DFT results

DFT (r2SCAN) run on Ca6 Sn1 Tl5 in Cmmm, Mössbauer signal from 119Sn nuclei finished: isomer shift at Sn nuclei (CaSnO3 or SnO2 standard) = 2.12 mm/s, tin quadrupole splitting Δ = 0.08 mm/s, EFG V_zz (Sn) = -0.92 ×10²¹ V/m², quadrupole asymmetry parameter for tin = 0.33
r2SCAN+rVV10 run on YbSnI4 in P2/m, 119Sn Mössbauer spectrum finished: isomer shift at Sn nuclei (CaSnO3 or SnO2 standard) = 4.05 mm/s, tin quadrupole splitting Δ = -0.09 mm/s, EFG V_zz (Sn) = 1.06 ×10²¹ V/m², quadrupole asymmetry parameter for tin = 0.57
r2SCAN+rVV10 run on Rb2CaSnBr6 in P21/c, 119Sn Mössbauer spectrum finished: isomer shift at Sn nuclei (CaSnO3 or SnO2 standard) = 4.25 mm/s, tin quadrupole splitting Δ = -0.09 mm/s, EFG V_zz (Sn) = 1.08 ×10²¹ V/m², quadrupole asymmetry parameter for tin = 0.44
r2SCAN+rVV10 run on K1 La1 Se4 Sn1 in P2_1, Mössbauer signal from 119Sn nuclei finished: isomer shift at Sn nuclei (CaSnO3 or SnO2 standard) = 1.47 mm/s, tin quadrupole splitting Δ = 0.50 mm/s, EFG V_zz (Sn) = -5.34 ×10²¹ V/m², quadrupole asymmetry parameter for tin = 0.91
r2SCAN+rVV10 run on Br1 Cl4 Ga1 Sn1 in C2/m, Mössbauer signal from 119Sn nuclei finished: isomer shift at Sn nuclei (CaSnO3 or SnO2 standard) = 4.06 mm/s, tin quadrupole splitting Δ = 1.16 mm/s, EFG V_zz (Sn) = -12.8 ×10²¹ V/m², quadrupole asymmetry parameter for tin = 0.76
DFT (r2SCAN) run on Mg4 S6 Sn1 in Cc, Mössbauer signal from 119Sn nuclei finished: isomer shift at Sn nuclei (CaSnO3 or SnO2 standard) = 1.29 mm/s, tin quadrupole splitting Δ = 0.74 mm/s, EFG V_zz (Sn) = -8.29 ×10²¹ V/m², quadrupole asymmetry parameter for tin = 0.72
DFT (r2SCAN) run on Sb3 Sn1 Ti12 in Pmmm, Mössbauer signal from 119Sn nuclei finished: isomer shift at Sn nuclei (CaSnO3 or SnO2 standard) = 1.47 mm/s, tin quadrupole splitting Δ = 0.01 mm/s, EFG V_zz (Sn) = -0.131 ×10²¹ V/m², quadrupole asymmetry parameter for tin = 0.36
DFT (r2SCAN) run on Ag2SnF7 in C2/c, 119Sn Mössbauer spectrum finished: isomer shift at Sn nuclei (CaSnO3 or SnO2 standard) = -0.26 mm/s, tin quadrupole splitting Δ = 0.64 mm/s, EFG V_zz (Sn) = -7.48 ×10²¹ V/m², quadrupole asymmetry parameter for tin = 0.40
r2SCAN+rVV10 run on Au1 Sn1 Te3 Y1 in P2_1/m, Mössbauer signal from 119Sn nuclei finished: isomer shift at Sn nuclei (CaSnO3 or SnO2 standard) = 3.76 mm/s, tin quadrupole splitting Δ = 0.55 mm/s, EFG V_zz (Sn) = -6.21 ×10²¹ V/m², quadrupole asymmetry parameter for tin = 0.66
DFT (r2SCAN) run on CaCo4Sn12 in Im-3, 119Sn Mössbauer spectrum finished: isomer shift at Sn nuclei (CaSnO3 or SnO2 standard) = 2.27 mm/s, tin quadrupole splitting Δ = 1.83 mm/s, EFG V_zz (Sn) = -21.7 ×10²¹ V/m²
DFT (r2SCAN) run on Ge1 N1 Sn1 Y4 in Cmcm, Mössbauer signal from 119Sn nuclei finished: isomer shift at Sn nuclei (CaSnO3 or SnO2 standard) = 1.72 mm/s, tin quadrupole splitting Δ = 0.51 mm/s, EFG V_zz (Sn) = -6.10 ×10²¹ V/m², quadrupole asymmetry parameter for tin = 0.06
r2SCAN+rVV10 run on N2 Se2 Sn1 in C2/m, Mössbauer signal from 119Sn nuclei finished: isomer shift at Sn nuclei (CaSnO3 or SnO2 standard) = 1.32 mm/s, tin quadrupole splitting Δ = 0.02 mm/s, EFG V_zz (Sn) = -0.26 ×10²¹ V/m², quadrupole asymmetry parameter for tin = 0.11